Compound & Space group & Case & Functional & Density of states within about 0.4 eV of the Fermi level [states/eV per atom] & Spin polarisation near the Fermi level [%] & Net spin moment of the cell [μB] & Largest spin moment on one atom [μB] \\
\hline
MnPt2Sc & P4/mmm & neutral vacant Sc site, 32-atom cell & r²SCAN+rVV10 & 0.290 & -58.40 & 33.84 & 4.138 \\
IrMoTiZr & F-43m & Mn at the Ti position, 1 in 8 & r2SCAN & 0.674 & 12.81 & 0.911 & 3.475 \\